r2SCAN on HSE06 geometries run on As1 Ga1, Se(As)–H(i) complex, charge +1, spin 1/2, about C3v symmetry, nucleus: As with 4 Ga at 2.44 to 2.45 Å, 8.56 Å from the atom with the most spin, mean of 3 alike (remark: this charge is never the stable one) finished: arsenic-75 quadrupolar coupling constant CQ = -6.54 MHz, atomic spin population (Voronoi partitioning) = 0.013 electrons